Simulation summary

molybdenum tetraboride (Immm, No. 71), Cd_B, 1 out of 20 by PET-MAD-S 1.6 (machine-learned potential) => energy of substitution 3.85 eV
Bi₂InS₂SbTe₄, Pb_Bi (site 2 of 2) in a sheet, 1 out of 4 by r2SCAN+rVV10 (remark: doubtful: it includes the strain energy of another functional's geometry) => energy of substitution 0.39 eV
MoSSe (P6̄m2, No. 187), Sc_Mo (next to 6 S), 1 out of 8 by rev-vdW-DF2 => energy of substitution 0.04 eV
CdS₂TeZn₂ (P3m1, No. 156), Cl_S (site 1 of 4), 1 out of 12 by PBEsol => energy of substitution 0.88 eV
HfSe₄Ta (P6̄m2, No. 187), I_Se (next to 3 Hf), 1 out of 16 by PBE+D3(BJ) => energy of substitution -0.15 eV
BaNbS₃ (P6₃/mmc, No. 194), Bi_Nb, 1 out of 6 by vdW-DF (remark: doubtful: it includes the strain energy of another functional's geometry) => energy of substitution 2.92 eV
O₄SeSn (Pnma, No. 62), Fe_Sn, 1 out of 4 by PBEsol => energy of substitution 1.86 eV
Br₂KPTi (P6̄m2, No. 187), Sn_P, 1 out of 7 by PBE (remark: doubtful: it includes the strain energy of another functional's geometry) => energy of substitution 0.57 eV
Cu2O (Pn-3m), Zn substituting for Cu, 1 in 16 by r²SCAN => energy of substitution 0.38 eV
AgMg₂Zn (Fm3̄m, No. 225), Cd_Ag, 1 out of 8 by PBEsol (remark: doubtful: it includes the strain energy of another functional's geometry) => energy of substitution 0.42 eV
Ge₂N₄Si (I4̄2d, No. 122), Sb_Ge, 1 out of 8 by LDA (remark: doubtful: it includes the strain energy of another functional's geometry) => energy of substitution 3.34 eV
Al₂Ti (Cmmm, No. 65), Hf_Ti, 1 out of 12 by PBEsol => energy of substitution 0.09 eV
Pt3NiAl4 (R3), Zn substituting for Ni, 1 in 4 by MACE-MPA-0 (machine-learned potential) => energy of substitution 1.03 eV
InAl3AsSb3 (R3m), Zn substituting for In, 1 in 4 by PET-OMat-S (machine-learned potential) => energy of substitution 0.00 eV
C11b CuHf₂, Sc_Hf, 1 out of 18 by SCAN (remark: doubtful: it includes the strain energy of another functional's geometry) => energy of substitution 0.05 eV
GaIrLi₂ (F4̄3m, No. 216), Zn_Ga, 1 out of 8 by r²SCAN => energy of substitution 0.90 eV
Zn5S4Te (Cm), P substituting for S (site 2 of 4), 1 in 12 by AM05 (remark: doubtful: it includes the strain energy of another functional's geometry) => energy of substitution 1.92 eV
Al₂Si (I4/mmm, No. 139), Zn_Al, 1 out of 18 by PBEsol (remark: doubtful: it includes the strain energy of another functional's geometry) => energy of substitution 0.20 eV
AlCdInO₄ (Imma, No. 74), P_O (next to 1 Al, 1 Cd and 2 In), 1 out of 16 by RPBE (remark: doubtful: it includes the strain energy of another functional's geometry) => energy of substitution 5.65 eV
titanium orthosilicate (C2, No. 5), Ta_Ti, 1 out of 6 by PBEsol => energy of substitution 2.21 eV
inverse spinel cadmium stannate (Imma, No. 74), N_O (next to 3 Cd and 1 Sn), 1 out of 16 by PBEsol (remark: doubtful: it includes the strain energy of another functional's geometry) => energy of substitution 4.44 eV
thorium titanate (C2/c, No. 15), Hf_Ti, 1 out of 8 by r2SCAN+rVV10 (remark: doubtful: it includes the strain energy of another functional's geometry) => energy of substitution -0.72 eV
GeN₈Si₅ (I4̄, No. 82), Al_Si (site 1 of 2), 1 out of 10 by LDA (remark: doubtful: it includes the strain energy of another functional's geometry) => energy of substitution 1.18 eV
In3GaTe2Se2 (P3m1), Cl substituting for Se (next to 3 Ga), 1 in 8 by PBE+D4 (remark: doubtful: it includes the strain energy of another functional's geometry) => energy of substitution 0.17 eV
NbSe₃TeW (P3m1, No. 156), Ta_Nb, 1 out of 4 by PET-MAD-S 1.6 (machine-learned potential) (remark: doubtful: it includes the strain energy of another functional's geometry) => energy of substitution 0.29 eV
S₃SeSnTi (P3m1, No. 156), Br_Se, 1 out of 4 by r²SCAN (remark: doubtful: it includes the strain energy of another functional's geometry) => energy of substitution -0.48 eV
NbRu₂Ti (P4/mmm, No. 123), Mn_Ru, 1 out of 16 by MACE-MPA-0 (machine-learned potential) => energy of substitution -0.01 eV
AsGaInSb (R3m, No. 160), Cd_In, 1 out of 7 by PBE => energy of substitution 0.54 eV
C15 V₂Zr (Fd3̄m, No. 227), Sc_Zr, 1 out of 8 by r²SCAN => energy of substitution 0.69 eV
4H-silicon carbide, In_Si (site 2 of 2), 1 out of 16 by PET-OMat-S (machine-learned potential) => energy of substitution 4.26 eV
Au₄BiSn (R3, No. 146), Pb_Bi, 1 out of 4 by PBEsol (remark: doubtful: it includes the strain energy of another functional's geometry) => energy of substitution 0.00 eV
Pt₃Si₄Ti (Pm, No. 6), Zn_Si (site 2 of 4), 1 out of 16 by r²SCAN => energy of substitution 0.25 eV